First-principles data

Within r2SCAN, Rb2Ca2Si3O9 [Pc] is found to have an electron Frohlich coupling of 3.46, an electron polaron binding of 162 meV, an electron polaron mass of 1.1 m_e and a mean longitudinal polar phonon of 45 meV.

Nb₃Al₂N [P4₁32, cubic] was studied in r2SCAN (remark: without LO-TO splitting), where its highest zone-center phonon frequency equals 605 cm-1.